{"compound": "PbGe3Te4", "space_group": "R3m", "system": "under 2 GPa", "method": "BEEF-vdW", "strong-absorption edge at α = 10 × 10⁴ cm⁻¹ [eV]": 1.112, "power reflection coefficient at 589 nm [%]": 62.02, "n at 589 nm": 5.231, "extinction coefficient at 589 nm": 4.032, "n at 193 nm": 0.801, "extinction coefficient at 193 nm": 1.585}
{"compound": "Li8TeSe3O16", "space_group": "P2", "method": "DFT-PBEsol", "strong-absorption edge at α = 10 × 10⁴ cm⁻¹ [eV]": 2.902, "power reflection coefficient at 589 nm [%]": 13.78, "n at 589 nm": 2.180, "extinction coefficient at 589 nm": 0.001, "n at 193 nm": 2.293, "extinction coefficient at 193 nm": 0.115}
{"compound": "La2ScAlO6", "space_group": "I4/m", "method": "DFT-r2SCAN", "strong-absorption edge at α = 10 × 10⁴ cm⁻¹ [eV]": 5.119, "power reflection coefficient at 589 nm [%]": 13.94, "n at 589 nm": 2.192, "extinction coefficient at 589 nm": 0.000, "n at 193 nm": 2.461, "extinction coefficient at 193 nm": 0.894}
{"compound": "Ag2HgSiS4", "space_group": "Pmn21", "system": "-1.5% biaxial strain in the (001) plane", "method": "PBE0", "strong-absorption edge at α = 10 × 10⁴ cm⁻¹ [eV]": 3.628, "power reflection coefficient at 589 nm [%]": 18.19, "n at 589 nm": 2.487, "extinction coefficient at 589 nm": 0.000, "n at 193 nm": 2.648, "extinction coefficient at 193 nm": 1.298}
{"compound": "cubic double perovskite Sr2AlTaO6", "method": "DFT-HSE06", "strong-absorption edge at α = 10 × 10⁴ cm⁻¹ [eV]": 5.500, "power reflection coefficient at 589 nm [%]": 11.63, "n at 589 nm": 2.035, "extinction coefficient at 589 nm": 0.000, "n at 193 nm": 2.355, "extinction coefficient at 193 nm": 1.664}
{"compound": "HgBrI", "space_group": "Cmc2_1", "system": "under 2 GPa", "method": "DD-RSH-CAM", "strong-absorption edge at α = 10 × 10⁴ cm⁻¹ [eV]": 3.920, "power reflection coefficient at 589 nm [%]": 16.04, "n at 589 nm": 2.336, "extinction coefficient at 589 nm": 0.000, "n at 193 nm": 2.798, "extinction coefficient at 193 nm": 1.302}
{"compound": "InAl5P2As4", "space_group": "P3m1", "method": "DFT-r2SCAN", "strong-absorption edge at α = 10 × 10⁴ cm⁻¹ [eV]": 2.981, "power reflection coefficient at 589 nm [%]": 28.36, "n at 589 nm": 3.277, "extinction coefficient at 589 nm": 0.070, "n at 193 nm": 1.500, "extinction coefficient at 193 nm": 2.813}
{"compound": "C5H3ClN2O2", "space_group": "P1", "system": "under 4 GPa", "method": "HSE06+D3", "strong-absorption edge at α = 10 × 10⁴ cm⁻¹ [eV]": 3.621, "power reflection coefficient at 589 nm [%]": 10.95, "n at 589 nm": 1.989, "extinction coefficient at 589 nm": 0.000, "n at 193 nm": 1.900, "extinction coefficient at 193 nm": 0.567}
{"compound": "chalcopyrite AgGaSe2", "space_group": "I-42d", "method": "DFT-PBEsol", "strong-absorption edge at α = 10 × 10⁴ cm⁻¹ [eV]": 1.776, "power reflection coefficient at 589 nm [%]": 35.29, "n at 589 nm": 3.606, "n at 193 nm": 1.845, "extinction coefficient at 193 nm": 2.123, "experiment": "refractive index 2.8 (chalcopyrite)"}
{"compound": "Sr2HfPtO6", "space_group": "Fm-3m", "method": "DFT-PBEsol", "strong-absorption edge at α = 10 × 10⁴ cm⁻¹ [eV]": 4.018, "power reflection coefficient at 589 nm [%]": 16.67, "n at 589 nm": 2.380, "extinction coefficient at 589 nm": 0.006, "n at 193 nm": 2.601, "extinction coefficient at 193 nm": 1.727}
{"compound": "perovskite CdTiO3", "space_group": "Pnma", "system": "uniaxially strained by +0.8% along [001]", "method": "GW (G₀W₀@PBE)", "strong-absorption edge at α = 10 × 10⁴ cm⁻¹ [eV]": 3.955, "power reflection coefficient at 589 nm [%]": 17.79, "n at 589 nm": 2.459, "extinction coefficient at 589 nm": 0.000, "n at 193 nm": 1.897, "extinction coefficient at 193 nm": 1.117}
{"compound": "SiCl3", "space_group": "R-3", "system": "at 0.5 GPa", "method": "r2SCAN+D3(BJ)", "strong-absorption edge at α = 10 × 10⁴ cm⁻¹ [eV]": 5.694, "power reflection coefficient at 589 nm [%]": 8.056, "n at 589 nm": 1.793, "extinction coefficient at 589 nm": 0.000, "n at 193 nm": 1.926, "extinction coefficient at 193 nm": 0.449}
{"compound": "Ag2Li2TiS4", "space_group": "I-42m", "system": "uniaxially strained by +2% along [001]", "method": "DFT-HSE06", "strong-absorption edge at α = 10 × 10⁴ cm⁻¹ [eV]": 3.377, "power reflection coefficient at 589 nm [%]": 16.96, "n at 589 nm": 2.401, "extinction coefficient at 589 nm": 0.000, "n at 193 nm": 1.386, "extinction coefficient at 193 nm": 0.888}
{"compound": "HgZn5S5Se", "space_group": "P3m1", "method": "TASK", "strong-absorption edge at α = 10 × 10⁴ cm⁻¹ [eV]": 3.907, "power reflection coefficient at 589 nm [%]": 17.08, "n at 589 nm": 2.409, "extinction coefficient at 589 nm": 0.004, "n at 193 nm": 2.747, "extinction coefficient at 193 nm": 1.121}
{"compound": "MgGa2SnO6", "space_group": "P-3m1", "method": "SCAN0", "strong-absorption edge at α = 10 × 10⁴ cm⁻¹ [eV]": 5.794, "power reflection coefficient at 589 nm [%]": 8.163, "n at 589 nm": 1.800, "extinction coefficient at 589 nm": 0.000, "n at 193 nm": 1.952, "extinction coefficient at 193 nm": 0.193}
{"compound": "Ag2CaSiS4", "space_group": "Pmn2_1", "system": "+3% (001) biaxial strain", "method": "DFT-HSE06", "strong-absorption edge at α = 10 × 10⁴ cm⁻¹ [eV]": 4.043, "power reflection coefficient at 589 nm [%]": 16.20, "n at 589 nm": 2.348, "extinction coefficient at 589 nm": 0.000, "n at 193 nm": 2.286, "extinction coefficient at 193 nm": 1.329}
{"compound": "MgIn2Se4", "space_group": "I422", "system": "under 4 GPa", "method": "TM", "strong-absorption edge at α = 10 × 10⁴ cm⁻¹ [eV]": 2.199, "power reflection coefficient at 589 nm [%]": 35.44, "n at 589 nm": 3.913, "extinction coefficient at 589 nm": 0.329, "n at 193 nm": 1.737, "extinction coefficient at 193 nm": 2.276}
{"compound": "NaCaSb", "space_group": "F-43m", "method": "DFT-r2SCAN", "strong-absorption edge at α = 10 × 10⁴ cm⁻¹ [eV]": 2.411, "power reflection coefficient at 589 nm [%]": 27.02, "n at 589 nm": 3.165, "extinction coefficient at 589 nm": 0.020, "n at 193 nm": 1.119, "extinction coefficient at 193 nm": 1.408}
{"compound": "HfTiSi4C6", "space_group": "Cm", "method": "DFT-HSE06", "strong-absorption edge at α = 10 × 10⁴ cm⁻¹ [eV]": 3.154, "power reflection coefficient at 589 nm [%]": 28.43, "n at 589 nm": 3.284, "extinction coefficient at 589 nm": 0.006, "n at 193 nm": 2.039, "extinction coefficient at 193 nm": 1.750}
{"compound": "Na2ScBiSe2S2", "space_group": "P2/m", "system": "+0.5% (001) biaxial strain", "method": "DFT-PBEsol", "strong-absorption edge at α = 10 × 10⁴ cm⁻¹ [eV]": 2.269, "power reflection coefficient at 589 nm [%]": 35.04, "n at 589 nm": 3.896, "extinction coefficient at 589 nm": 0.150, "n at 193 nm": 1.105, "extinction coefficient at 193 nm": 1.420}
{"compound": "PbCO3", "space_group": "Pmmn", "method": "SCAN", "strong-absorption edge at α = 10 × 10⁴ cm⁻¹ [eV]": 4.286, "power reflection coefficient at 589 nm [%]": 13.74, "n at 589 nm": 2.178, "extinction coefficient at 589 nm": 0.000, "n at 193 nm": 2.337, "extinction coefficient at 193 nm": 1.266, "experiment": "PbCO3 (cerussite, Pnma): refractive index 1.98 (at 589 nm, mean over polarisations)"}
{"compound": "gurimite (Ba3V2O8)", "method": "LAK", "strong-absorption edge at α = 10 × 10⁴ cm⁻¹ [eV]": 4.409, "power reflection coefficient at 589 nm [%]": 12.46, "n at 589 nm": 2.091, "extinction coefficient at 589 nm": 0.000, "n at 193 nm": 2.076, "extinction coefficient at 193 nm": 0.801}
{"compound": "MgPbP2", "space_group": "I-42d", "method": "GAM", "strong-absorption edge at α = 10 × 10⁴ cm⁻¹ [eV]": 1.464, "power reflection coefficient at 589 nm [%]": 35.07, "n at 589 nm": 3.151, "extinction coefficient at 589 nm": 1.477, "n at 193 nm": 1.525, "extinction coefficient at 193 nm": 2.151}
{"compound": "ordered Sn0.5Ge0.5O", "space_group": "Pc", "system": "-0.5% (010) biaxial strain", "method": "r2SCAN+rVV10", "strong-absorption edge at α = 10 × 10⁴ cm⁻¹ [eV]": 3.183, "power reflection coefficient at 589 nm [%]": 21.11, "n at 589 nm": 2.700, "extinction coefficient at 589 nm": 0.000, "n at 193 nm": 1.669, "extinction coefficient at 193 nm": 1.296}
{"compound": "anatase (TiO2)", "system": "uniaxially strained by -1.5% along [100]", "method": "DFT-PBEsol", "strong-absorption edge at α = 10 × 10⁴ cm⁻¹ [eV]": 3.064, "n at 589 nm": 2.761, "extinction coefficient at 589 nm": 0.000, "n at 193 nm": 2.220, "experiment": "unstrained TiO2 (anatase, I41/amd): refractive index 2.55 (powder)"}
{"compound": "Pb6S2SeTe3", "space_group": "C2/m", "system": "-0.75% biaxial strain in the (001) plane", "method": "DFT-PBEsol", "strong-absorption edge at α = 10 × 10⁴ cm⁻¹ [eV]": 1.220, "power reflection coefficient at 589 nm [%]": 67.39, "n at 589 nm": 6.176, "extinction coefficient at 589 nm": 4.926, "n at 193 nm": 1.286, "extinction coefficient at 193 nm": 1.369}
{"compound": "Cd5HgSSe5", "space_group": "P3m1", "method": "DFT-r2SCAN", "strong-absorption edge at α = 10 × 10⁴ cm⁻¹ [eV]": 2.516, "power reflection coefficient at 589 nm [%]": 21.56, "n at 589 nm": 2.680, "extinction coefficient at 589 nm": 0.353, "n at 193 nm": 2.538, "extinction coefficient at 193 nm": 1.610}
{"compound": "ordered Ga0.5Al0.5Se", "space_group": "P-6m2", "method": "r2SCAN+D3(BJ)", "strong-absorption edge at α = 10 × 10⁴ cm⁻¹ [eV]": 3.117, "power reflection coefficient at 589 nm [%]": 23.76, "n at 589 nm": 2.901, "extinction coefficient at 589 nm": 0.059, "n at 193 nm": 1.853, "extinction coefficient at 193 nm": 2.303}
{"compound": "ilmenite-type CaSnO3", "system": "[1-100]–[11-20] shear strain: +2.25%", "method": "DFT-r2SCAN", "strong-absorption edge at α = 10 × 10⁴ cm⁻¹ [eV]": 4.710, "power reflection coefficient at 589 nm [%]": 9.984, "n at 589 nm": 1.924, "extinction coefficient at 589 nm": 0.000, "n at 193 nm": 2.083, "extinction coefficient at 193 nm": 0.435}
{"compound": "IrBO3", "space_group": "R-3c", "method": "DFT-HSE06", "strong-absorption edge at α = 10 × 10⁴ cm⁻¹ [eV]": 3.892, "power reflection coefficient at 589 nm [%]": 13.76, "n at 589 nm": 2.179, "extinction coefficient at 589 nm": 0.000, "n at 193 nm": 1.935}
{"compound": "wolframite-type NiMoO4", "space_group": "P2/c", "method": "DFT-PBEsol", "strong-absorption edge at α = 10 × 10⁴ cm⁻¹ [eV]": 1.413, "power reflection coefficient at 589 nm [%]": 38.85, "n at 589 nm": 3.802, "extinction coefficient at 589 nm": 1.347, "n at 193 nm": 1.611, "extinction coefficient at 193 nm": 1.339}
{"compound": "TlAlPo2", "space_group": "I4/mcm", "method": "M11-L", "strong-absorption edge at α = 10 × 10⁴ cm⁻¹ [eV]": 2.241, "power reflection coefficient at 589 nm [%]": 35.39, "n at 589 nm": 3.919, "extinction coefficient at 589 nm": 0.256, "n at 193 nm": 1.237, "extinction coefficient at 193 nm": 2.225}